Simulation summary

We ran scalar-relativistic r²SCAN on an isolated pair of neutral He and Sb atoms (lowest electronic state found, spin-unrestricted) and found that its expectation value of S² (1.4 Å apart) is 0.76, its expectation value of S² (1.5 Å apart) is 0.76, its expectation value of S² (1.6 Å apart) is 0.76, its expectation value of S² (1.8 Å apart) is 0.76, its expectation value of S² (2 Å apart) is 3.75 and its expectation value of S² (2.2 Å apart) is 3.75.
We ran scalar-relativistic r²SCAN on an isolated pair of neutral Be and Kr atoms (lowest electronic state found, spin-unrestricted) and found that its expectation value of S² (2.4 Å apart) is 0.00, its expectation value of S² (2.6 Å apart) is 0.00, its expectation value of S² (2.8 Å apart) is 0.00, its expectation value of S² (3 Å apart) is 0.00, its expectation value of S² (3.25 Å apart) is 0.00 and its expectation value of S² (3.5 Å apart) is 0.00.
When an isolated neutral Br–Nb atom pair (unrestricted formalism, lowest electronic state obtained) is calculated with scalar-relativistic r²SCAN, the expectation value of S² (0.3 Å apart) is 1.00, the expectation value of S² (0.35 Å apart) is 0.00, the expectation value of S² (0.4 Å apart) is 0.00, the expectation value of S² (0.45 Å apart) is 0.00, the expectation value of S² (0.5 Å apart) is 2.00 and the expectation value of S² (0.6 Å apart) is 0.00.
When an isolated neutral C–N atom pair (unrestricted formalism, lowest electronic state obtained) is calculated with scalar-relativistic r²SCAN, the expectation value of S² (0.6 Å apart) is 0.75, the expectation value of S² (0.7 Å apart) is 0.76, the expectation value of S² (0.8 Å apart) is 0.76, the expectation value of S² (0.9 Å apart) is 0.76 and the expectation value of S² (1 Å apart) is 0.76.
We ran scalar-relativistic r²SCAN on an isolated neutral Sn–Tl atom pair (unrestricted formalism, lowest electronic state obtained) and found that its expectation value of S² (2.6 Å apart) is 3.76.
When an isolated neutral Cu–Br atom pair (unrestricted formalism, lowest electronic state obtained) is calculated with scalar-relativistic r²SCAN, the expectation value of S² (1.2 Å apart) is 0.00, the expectation value of S² (1.3 Å apart) is 0.00, the expectation value of S² (1.4 Å apart) is 0.00, the expectation value of S² (1.5 Å apart) is 0.00, the expectation value of S² (1.6 Å apart) is 0.00 and the expectation value of S² (1.8 Å apart) is 0.00.
We ran scalar-relativistic r²SCAN on an isolated neutral Pd–Cs atom pair (unrestricted formalism, lowest electronic state obtained) and found that its expectation value of S² (2.4 Å apart) is 0.75.
We ran scalar-relativistic r²SCAN on an isolated neutral Mo–Ir atom pair (unrestricted formalism, lowest electronic state obtained) and found that its expectation value of S² (1.4 Å apart) is 3.76, its expectation value of S² (1.5 Å apart) is 3.76, its expectation value of S² (1.6 Å apart) is 3.77, its expectation value of S² (1.8 Å apart) is 3.78 and its expectation value of S² (2 Å apart) is 3.81.
When an isolated neutral Ne–Cs atom pair (unrestricted formalism, lowest electronic state obtained) is calculated with scalar-relativistic r²SCAN, the expectation value of S² (0.6 Å apart) is 0.99, the expectation value of S² (0.7 Å apart) is 0.75, the expectation value of S² (0.8 Å apart) is 0.75, the expectation value of S² (0.9 Å apart) is 0.75, the expectation value of S² (1 Å apart) is 0.75 and the expectation value of S² (1.1 Å apart) is 0.75.
When an isolated pair of neutral Rb and La atoms (lowest electronic state found, spin-unrestricted) is calculated with scalar-relativistic r²SCAN, the expectation value of S² (0.35 Å apart) is 0.00, the expectation value of S² (0.4 Å apart) is 2.01, the expectation value of S² (0.45 Å apart) is 2.01, the expectation value of S² (0.5 Å apart) is 2.01, the expectation value of S² (0.6 Å apart) is 6.01 and the expectation value of S² (0.7 Å apart) is 2.01.
When an isolated neutral Te–Au atom pair (unrestricted formalism, lowest electronic state obtained) is calculated with scalar-relativistic r²SCAN, the expectation value of S² (0.4 Å apart) is 0.77, the expectation value of S² (0.45 Å apart) is 0.76, the expectation value of S² (0.5 Å apart) is 0.76, the expectation value of S² (0.6 Å apart) is 3.75, the expectation value of S² (0.7 Å apart) is 0.76 and the expectation value of S² (0.8 Å apart) is 0.75.
When an isolated pair of neutral Pd and I atoms (lowest electronic state found, spin-unrestricted) is calculated with scalar-relativistic r²SCAN, the expectation value of S² (0.35 Å apart) is 0.76, the expectation value of S² (0.4 Å apart) is 3.76, the expectation value of S² (0.45 Å apart) is 0.76, the expectation value of S² (0.5 Å apart) is 0.75, the expectation value of S² (0.6 Å apart) is 0.75 and the expectation value of S² (0.7 Å apart) is 0.76.